Computed values

Calculations on GeRu4Si2Ti in Pmmm with r2SCAN yield a mean distance from Ge to its 8 nearest neighbours of 2.573 Å. Calculations on Al3Ge2NiRu4 in C2/m with r2SCAN yield a mean distance from Ge to its 8 nearest neighbours of 2.553 Å and a mean distance from Al to its 8 nearest neighbours of 2.581 Å.